{"formula": "aminated m-HfO2(001) with 3.8 bridging NH2/nm² and 3.8 bridging OH/nm²", "case": "surface Hf atom (bonded to 5 O and N, and to F of the adsorbate; 1.2 Å below the adsorbate-free surface's top heavy atom) beside reacted HF (split into F (on Hf) and H (on N)), 0.95 nm⁻² coverage", "xc": "r2SCAN on r2SCAN+rVV10 geometries", "remark": "the surface is metastable, as it has a lower form; other products may be lower", "Bader charge of Hf (ground state) [e]": 2.63, "Bader charge of Hf (with the core hole, counting its charge) [e]": 2.79}